Simulation summary

InF3 (space group Pm-3m) by r²SCAN → electron effective mass 0.43 mₑ
Ga2In2SeTe3 (space group No. 42), +3% biaxial strain in the (100) plane, other dimensions held by GGA-PBE → electron effective mass 0.18 mₑ
Al2Ga3N6Sc (space group No. 157), -0.5% biaxial strain in the (0001) plane by GGA-PBE → electron effective mass 0.25 mₑ
hieratite (potassium hexafluorosilicate), -1.6% uniaxial strain along [001] by BLYP → electron effective mass 0.55 mₑ
Cs2CdSeSO6 (space group R3m), at 3 GPa by GGA-PBEsol → electron effective mass 0.65 mₑ
CsKMgSe2 (space group No. 115) by DFT-LDA → electron effective mass 0.40 mₑ
rocksalt potassium bromide, at 3 GPa by GGA-PBE → electron effective mass 0.36 mₑ [experiment: KBr (Fm-3m) at ambient pressure: electron mass = 0.7 m_e (polaron mass, cyclotron resonance)]
GeHf2O8Sn (space group No. 35), at 8 GPa by optB88-vdW → electron effective mass 0.44 mₑ